Simulation summary

monoclinic HfO2 (space group P21/c, monoclinic), complex of substitutional In on the Hf site and substitutional S on the O site, charge 0, spin 1/2, on the O site with 3 Hf at a mean 2.08 Å, about C1 symmetry; PBEsol on HSE06 geometries (remark: this charge is never the stable one); total spin population on the Hf atoms 0.03 electrons; total spin population on the In atoms 0.01 electrons; total spin population on the O atoms 0.52 electrons; total spin population on the S atoms 0.44 electrons
Nb4N3 (space group I4/mmm, tetragonal), vacancy-mediated migration of Ag, on Nb's site, paired with a vacancy of Nb; r²SCAN; Bader atomic charge of silver in the transition-state configuration -0.01 e; local magnetic moment on Ag in the transition state 0 Bohr magnetons; saddle-point relaxation volume 1.9 Å^3; shortest Ag–N separation in the transition-state geometry 2.39 Å; shortest Ag–Nb separation in the transition-state geometry 2.72 Å
HfB2 (space group P6/mmm, hexagonal), vacancy-mediated migration of Mo, on Hf's site, paired with a vacancy of Hf; PBEsol on r2SCAN geometries; local magnetic moment on Mo in the transition state 0.11 Bohr magnetons
solid Pb(C9H16NS2)2 (C9H16NS2 has SMILES CCN(C(=S)[S-])C1CCCCC1), molecular crystal, space group P-1, 2 formula units per primitive cell; rev-vdW-DF2 (remark: this method missed its lab check on differences between like compounds; melting and decomposition are ignored; this method overstates metal-organics' vapor pressures, on average over tenfold; this functional's sublimation energies depend on the pseudopotentials); log10(p_vap/Pa) at 25 °C -15.2; log10(p_vap/Pa) at 275 °C 0.5; log10(p_vap/Pa) at 325 °C 2.0; log10(p_vap/Pa) at 375 °C 3.3; T_sub at a vapor pressure of 1 Torr 602 K